Computed values

PbSnSSe (R3m, no. 160) was studied in HSE, where its calculated lowest direct bandgap equals 0.267 eV.
Within evGW@r²SCAN, KAsTe2 (R3m) is found to have a calculated lowest direct bandgap of 1.939 eV.
CdMgS2 (Pmn21, no. 31) (-2.4% axial strain in the [001] direction) was studied in r²SCAN+D3(BJ)-ATM, where its calculated lowest direct bandgap equals 2.601 eV.
Within HSE, AgAl3Sb2Te2 (P-4m2) is found to have a calculated lowest direct bandgap of 1.559 eV.
Within HSE, rhombohedral BaBiO3 (+0.75% (11-20) biaxial strain) (remark: doubtful: the cells may differ in a second way, such as a distortion that only some of them made, so their differences needn't come from the stated change) is found to have a calculated lowest direct bandgap of 2.027 eV and an E(ε) − E(0) of -0.523 meV per atom.
Within DD-RSH-CAM, Li2TiN2 (P-3m1, no. 164) (+2.4% axial strain in the [1-100] direction) is found to have a calculated lowest direct bandgap of 2.861 eV.
Within TASK, Pb2Te5 (C2/m, no. 12) is found to have a calculated lowest direct bandgap of 1.226 eV.
Within rev-vdW-DF2, CdMg2S2Se (R3m, no. 160) (at 4 GPa) is found to have a calculated lowest direct bandgap of 1.439 eV.
Within HSE, Cu2ZnSnS4 (I-42m) is found to have a calculated lowest direct bandgap of 1.163 eV.
Within DD-r²SCANH, α-AgGaO2 (R-3m, no. 166) (-1% (0001) biaxial strain) is found to have a calculated lowest direct bandgap of 3.657 eV. As measured, unstrained AgGaO2 (β, cristobalite structure, Pna21) has a band gap of 2.18 eV.
Na2CsNbO4 (I-42m, no. 121) (-2% (001) biaxial strain) was studied in r²SCAN, where its calculated lowest direct bandgap equals 4.525 eV.
CsRbCaI4 (I4mm, no. 107) was studied in HSE, where its calculated lowest direct bandgap equals 4.820 eV.